Calculated properties

Within DFT (r2SCAN), the recoil ejection of Ni from the surface of clean Ni(111) (kick along the outward normal to the Ni atom, which has 9 Ni-Ni bonds to the surface and is outermost, 0.62 nm² cell at 0 K) is found to have a mean length of its Ni-Ni bonds to the surface before the kick of 2.45 Å, a q(Ni) of the kicked atom (Bader partitioning, before recoil) of -0.03 e and an average Bader charge on the bonded Ni neighbours prior to recoil of -0.01 e.